{"compound": "2H-MoS2", "space_group": "P63/mmc", "system": "C on S's site next to W on Mo's site, 2H polytype, at the measured lattice, charge -1, Cs symmetry", "method": "DFT (PBEsol)", "C-W bond distance at the defect site [Å]": 2.033}